First-principles data

Q: What does PBEsol + non-self-consistent spin-orbit coupling on rescaled r2SCAN geometries give for a freestanding 0.88-nm-thick (111)-oriented thin film of Rh (rhodium metal) [No. 225] (4-monolayer film, J ∥ [1-21], 300 K) (remark: not checked against measurements)?
A: The ballistic-limit G/W is 20.6 G₀/nm, the ballistic conductance normalised to cross-sectional area is 1.83 ×10¹⁵ S/m², the ratio of ballistic conductance per cross-sectional area to that of the bulk is 0.804 and the σ/σ_bulk (same constant τ) is 0.671.